formula	symmetry	system	theory	remark	result
P42/nmc tetragonal HfO2 containing 3.12% strontium and 3.12% molybdenum on the metal sites	-	stress-free, Hf30SrMoO64 SQS supercell, one configuration	r2SCAN+rVV10	the tetragonal cell is distorted, and is tetragonal only on average; the cell is held, and may deform if free	effective polar phonon frequency 200 cm-1
the second transition state in the aqueous cleavage of the Si-N bond of Si(CH2SiH3)(OH)2-NHSiH3 (a cluster model of SiCN) by HF with HCl	-	3 further explicit waters, etchant at 1 mol/L, its parts already together, associative path; at this point: Si-N breaks	B3LYP-D4/C-PCM	-	Si-N distance (bond to the leaving group) 2.542 Å; magnitude of the imaginary frequency 105 cm-1
amorphous In-Ga-Zn oxide (In:Ga:Zn = 1:4:1)	-	O atom (bonded to 2 Ga and 1 Zn; 3.59 Å from the defect) at interstitial H (charge -1; as a hydroxyl; nearest metals Ga at 2.3 Å, Zn at 2.6 Å, Ga at 2.6 Å, In at 2.8 Å and Zn at 2.9 Å)	HSE06 on r2SCAN geometries	such values missed their lab check; a learned potential made the glass; metals trap two of the electrons, and in HSE06 such forms are almost never as stable as charge +1; includes a lasting rearrangement of the glass	quadrupole coupling C_Q of ¹⁷O 4.82 MHz
non-crystalline In-Ga oxide of metal composition In:Ga = 1:2	-	Ga atom (with a share of the trapped electrons; neighbours O at 1.87, 1.89, 1.96 and 1.98 Å; nearest metal In at 2.71 Å; 1.7 Å from the defect) at an O vacancy (charge 0; the missing O was bonded to 1 In and 2 Ga; nearest metals Ga at 1.7 Å, In at 1.8 Å, Ga at 2.4 Å, Ga at 3.4 Å and Ga at 3.4 Å)	DFT (r2SCAN)	such values missed their lab check; a learned potential made the glass; it may ionize in a larger cell; the sign means little, as η is near 1	quadrupole coupling C_Q of ⁷¹Ga 6.5 MHz; field-gradient asymmetry η 0.84
amorphous Ga-Zn oxide (Ga:Zn = 1:1)	-	O atom (bonded to 2 Ga and 2 Zn; 2.84 Å from the defect) at an O vacancy holding two H (charge 0; as two H on metals; the missing O was bonded to 1 Ga and 2 Zn; nearest metals Ga at 1.8 Å, Zn at 2.0 Å, Zn at 2.1 Å, Zn at 2.8 Å and Zn at 3.7 Å)	DFT (r2SCAN)	such values missed their lab check; a learned potential made the glass	quadrupole coupling C_Q of ¹⁷O 3.02 MHz; field-gradient asymmetry η 0.57
polar orthorhombic HfO2	Pca21, #29	point defect La(Hf), charge +1, spin 1, about C1 symmetry, nucleus: Hf with 7 O at 2.02 to 2.23 Å, 2.19 Å from the atom with the most spin	r2SCAN on HSE06 geometries	a lower, rearranged state exists; the defect's images may have set the spin's place; the electron may be partly the host's own	net spin on the atom (in its Voronoi cell) -0.016 electrons
Hf(OH)3-NH2 + HF reaction in water (Hf–N cleavage, cluster model of an oxidized Hf nitride surface)	-	3 additional explicit waters, etchant concentration 1 mol/L, via initial coordination of the entering group to the metal	LC-ωPBE-D3(BJ)/SMD//B3LYP-D4	this method missed its lab check; the metal has fewer neighbors than in many solids, so may react far more easily than its film; the metal may hold too few waters; ωB97M-V's barriers on metals are below measured ones	Gibbs energy barrier at 25 °C (largest rise from the reactants or any minimum reached first) 57.7 kJ/mol; log10 of the Eyring rate per bond in s⁻¹ (25 °C, 1 mol/L of etchant) 2.7
adsorbed Mo atom on the Si-terminated (110) surface of Mo3Si carrying 11.8 preadsorbed Si per nm²	-	surface cell area 1.35 nm²	RPBE//rev-vdW-DF2	the same calculation in rev-vdW-DF2 missed its lab check on clean surfaces; the surface itself rearranges	formation energy (against Mo(s)) 0.14 eV; change in adsorption energy from the clean surface (positive if weaker) -0.95 eV
bare Ir(111)	-	Si atom (in a molecule with no bond to the surface; bonded to 3 H and N) of intact adsorbed SiH3(NiPr2), coverage 0.98 per nm²	r2SCAN on r2SCAN+rVV10 geometries	at best metastable, as a reacted form is lower; the hole is probably overscreened in this small cell	Bader charge of Si (with the core hole, counting its charge) 2.05 e; adsorbate's gain of Bader electrons with the core hole (which overstates the charge transfer) 0.40
amorphous mixed oxide of indium, gallium and zinc in the atomic proportions 3:2:1	-	Zn atom (neighbours O at 1.97, 2.01, 2.06, 2.10 and 2.16 Å; nearest metal Ga at 3.01 Å), pristine structure from quench run 6	HSE06 ΔSCF on r2SCAN geometries	not checked against measurements; a learned potential made the glass	core-level Zn 2p binding-energy shift (relative to its element's mean in the defect-free film) -0.11 eV
amorphous In-Ga-Zn oxide (In:Ga:Zn = 2:1:2)	-	O atom (bonded to 2 In, 1 Ga and 1 Zn; 2.82 Å from the defect) at an O vacancy (charge 0; the missing O was bonded to 1 Ga and 3 Zn; nearest metals Zn at 1.2 Å, Ga at 1.9 Å, Zn at 2.3 Å, Zn at 2.6 Å and Zn at 3.6 Å)	LAK on r2SCAN geometries	such values missed their lab check; a learned potential made the glass; the sign means little, as η is near 1	quadrupole coupling C_Q of ¹⁷O 1.77 MHz
bare (010) surface of α-MoO3	-	ligand transfer O* + TaF5 → O-TaF4* + F*, which hands F to a top Mo atom (originally bonded to 6 O), 1.29 nm² surface cell	HSE06-D3(BJ)//r2SCAN+rVV10	not checked against measurements; the slab may be too thin	adsorption energy before reaction (negative if bound) -0.69 eV; reaction energy (from the separated reactants to the product, at the best site found) -0.28 eV
TiAlN2	I41/amd, #141	point defect Cl(i), Cl on the N site with the host atom pushed off it, p(HCl) = p(H2) = 1 bar, assuming no compound formation	r2SCAN+rVV10 on rescaled r2SCAN geometries	not checked against measurements; the small cell strains the interstitial, raising its energy	log10 of the solubility in Cl atoms per host atom (100 °C) -118.6; log10 of the solubility in Cl atoms per host atom (400 °C) -68.0; log10 of the solubility in Cl atoms per host atom (800 °C) -44.4
(101) surface of α-cristobalite SiO2 with a single-silanol density of 4.9 nm⁻²	-	Ga atom (bonded to 2 C and Cl, and to O of the surface) of intact adsorbed GaMe2Cl, adsorbed at an areal density of 0.61/nm²	HSE06 ΔSCF on r2SCAN+rVV10 geometries	not checked against measurements	core-level Ga 2p3/2 binding-energy shift (relative to Ga bonded to 2 C and Cl in gaseous GaMe2Cl) -1.07 eV
H–P bond cleavage in adsorbed PH, leaving H* and P*, on CoSi2(110) with mixed Co/Si termination	-	-	r2SCAN+rVV10//rev-vdW-DF2	the same calculation in rev-vdW-DF2 missed its lab check	activation barrier from the adsorbed reactant 0.33 eV
amorphous InGaZnO4 of low density (5.53 g/cm³)	-	O atom (neighbours Ga at 1.85 Å (which has 5 O), Ga at 1.87 Å (4 O), In at 2.19 Å (5 O)), defect-free, quenched sample 5, 1 eV broadening, energy scale calibrated to ZnO's measured peak	r2SCAN with half a core hole	not checked against measurements; a learned potential made the glass	peak cross-section of the O K-edge absorption (1st of 4 peaks) 0.94 Mb; peak cross-section of the O K-edge absorption (2nd of 4 peaks) 1.13 Mb; peak cross-section of the O K-edge absorption (3rd of 4 peaks) 0.73 Mb; peak cross-section of the O K-edge absorption (4th of 4 peaks) 0.59 Mb